compound	system	method	remark	result
C on O's site with added H near the interface of amorphous SiO2 on β-Ga2O3(-201)	3.2 Å into the β-Ga2O3 from interface 1	HISS	one site in one model; a metastable level in HSE06; includes a wider rearrangement of the stack; the same calculation in HSE06 missed its lab check	defect transition energy (+4/+3) measured upward from the top of the β-Ga2O3 valence band 1.82 eV; defect transition energy (+3/+2) measured upward from the top of the β-Ga2O3 valence band 4.29 eV
C on O's site with added H near the interface of amorphous Al2O3 on β-Ga2O3(-201)	3.4 Å into the β-Ga2O3 from interface 1	TASK	one site in one model; a metastable level in HSE06; the passivant doesn't stay bonded at the defect; includes a wider rearrangement of the stack; an unsure charge correction; the same calculation in HSE06 missed its lab check	defect transition energy (+5/+4) measured upward from the top of the β-Ga2O3 valence band 2.41 eV; defect transition energy (+4/+3) measured upward from the top of the β-Ga2O3 valence band 0.53 eV